HSE06 on r2SCAN geometries gives an H atom (neighbours Zn at 1.67 Å (which has 4 O), Zn at 1.72 Å (4 O); nearest O at 2.24 and 2.48 Å) with the most spin in its sphere at interstitial H (charge 0; as H on metal; nearest metals Zn at 1.7 Å, Zn at 1.7 Å, Ga at 3.0 Å, Zn at 3.3 Å and In at 3.4 Å) in low-density amorphous InGaZnO$_4$ (5.53 g/cm³) (remark: a learned potential made the glass; the structure isn't a minimum in HSE06; this form is never the stable one in HSE06) a N$_s$↑ − N$_s$↓ in the atom's PAW sphere of 0.193 electrons.